Calculated properties

* GeO2, (001) film, about 7 Å thick, with Sn for the outermost Ge: DFT (PBEsol) average nearest-neighbor distance 1.908 Å, height difference Δz between the highest and lowest atoms 6.252 Å, distance from a substituted site to the nearest host atom in the film 1.960 Å
* monoclinic FeTi2S4(001) surface in C2/m, 10.0 Å film: DFT-LDA (remark: doubtful) average nearest-neighbor distance 2.251 Å, height difference between the highest and lowest nuclei in the film 9.453 Å, shortest interatomic distance 2.205 Å
* rhombohedral ordered AlP0.5As0.5(11-20) surface in R3m, 7.9 Å film: DFT (PBE) average nearest-neighbor distance 2.380 Å, height difference between the highest and lowest nuclei in the film 6.623 Å, shortest interatomic distance 2.341 Å
* rhombohedral ordered CdS0.6Se0.4(11-20) surface in R3m, 4.3 Å film: DFT (PBE) average nearest-neighbor distance 2.521 Å, height difference between the highest and lowest nuclei in the film 2.777 Å, shortest interatomic distance 2.481 Å
* trigonal K2Sb2HfS6(10-10) surface in P-3, 17.6 Å film: DFT (PBEsol) average nearest-neighbor distance 2.608 Å, height difference between the highest and lowest nuclei in the film 15.84 Å, shortest interatomic distance 2.409 Å
* MoNi in P4/nmm, (001) surface, 10.9 Å film: DFT (PBE) average nearest-neighbor distance 2.511 Å, height difference between the highest and lowest nuclei in the film 9.211 Å, shortest interatomic distance 2.448 Å
* rhombohedral CuCrSe2(11-20) surface in R3m, 7.3 Å film: DFT-LDA average nearest-neighbor distance 2.339 Å, height difference between the highest and lowest nuclei in the film 5.885 Å, shortest interatomic distance 2.281 Å
* monoclinic InS in C2/m, sheet, 2 layers: PBE+D3(BJ) average nearest-neighbor distance 2.549 Å, height difference Δz between the highest and lowest atoms 7.428 Å, average interlayer spacing 4.377 Å
* tetragonal LaC2(110) surface in I4/mmm, 8.4 Å film: DFT (PBE) average nearest-neighbor distance 1.746 Å, height difference between the highest and lowest nuclei in the film 5.690 Å, shortest interatomic distance 1.288 Å
* tetragonal TiNiCu(110) surface in I4mm, 8.7 Å film: DFT-LDA average nearest-neighbor distance 2.403 Å, height difference between the highest and lowest nuclei in the film 6.568 Å, shortest interatomic distance 2.323 Å
* zinc-blende InSb(110) surface in F-43m, 9.4 Å film: DFT (PBE) average nearest-neighbor distance 2.858 Å, height difference between the highest and lowest nuclei in the film 7.661 Å, shortest interatomic distance 2.846 Å
* wurtzite InP(10-10) surface in P63mc, 14.5 Å film: DFT (PBE) average nearest-neighbor distance 2.543 Å, height difference between the highest and lowest nuclei in the film 12.66 Å, shortest interatomic distance 2.469 Å